Calculated properties

AgCoPO4 (space group P-1) by r2SCAN+U -> rms vibrational amplitude of silver along a single axis at T = 0 K 0.049 Å, rms vibrational amplitude of cobalt along a single axis at T = 0 K 0.043 Å, rms vibrational amplitude of phosphorus along a single axis at T = 0 K 0.041 Å, rms vibrational amplitude of oxygen along a single axis at T = 0 K 0.060 Å
monoclinic MnSc2Se4 (space group C2/m) by DFT (r2SCAN) -> rms vibrational amplitude of manganese along a single axis at T = 0 K 0.053 Å, rms vibrational amplitude of scandium along a single axis at T = 0 K 0.047 Å, rms vibrational amplitude of selenium along a single axis at T = 0 K 0.042 Å
orthorhombic Sr3MgGe2 (space group Ibam) by DFT (r2SCAN) -> rms vibrational amplitude of strontium along a single axis at T = 0 K 0.049 Å, rms vibrational amplitude of magnesium along a single axis at T = 0 K 0.063 Å, rms vibrational amplitude of germanium along a single axis at T = 0 K 0.047 Å
hexagonal HoMn6Sn6 (space group P6/mmm) by DFT (r2SCAN) -> rms vibrational amplitude of holmium along a single axis at T = 0 K 0.037 Å, rms vibrational amplitude of manganese along a single axis at T = 0 K 0.045 Å, rms vibrational amplitude of tin along a single axis at T = 0 K 0.038 Å
wurtzite zinc telluride by r2SCAN+rVV10 -> rms vibrational amplitude of zinc along a single axis at T = 0 K 0.050 Å, rms vibrational amplitude of tellurium along a single axis at T = 0 K 0.039 Å
HfTaMoO6 (space group P-31c) by r2SCAN+U -> rms vibrational amplitude of hafnium along a single axis at T = 0 K 0.029 Å, rms vibrational amplitude of tantalum along a single axis at T = 0 K 0.027 Å, rms vibrational amplitude of molybdenum along a single axis at T = 0 K 0.031 Å, rms vibrational amplitude of oxygen along a single axis at T = 0 K 0.052 Å
monoclinic niobium diantimonide (space group C2/m) by DFT (r2SCAN) -> rms vibrational amplitude of niobium along a single axis at T = 0 K 0.033 Å, rms vibrational amplitude of antimony along a single axis at T = 0 K 0.034 Å
Mn3RhS6 (space group R-3) by DFT (r2SCAN) -> rms vibrational amplitude of manganese along a single axis at T = 0 K 0.046 Å, rms vibrational amplitude of rhodium along a single axis at T = 0 K 0.037 Å, rms vibrational amplitude of sulfur along a single axis at T = 0 K 0.053 Å